When C at the Σ3 (112)[1-10] coherent twin boundary in bcc W (interstitial solute, N/A = 2.71 nm⁻²) is calculated with DFT-r2SCAN, the shortest C-W distance is 2.05 Å, the Bader charge of the C solute is -1.74 e and the expansion normal to the boundary, relative to the clean one is 0.12 Å.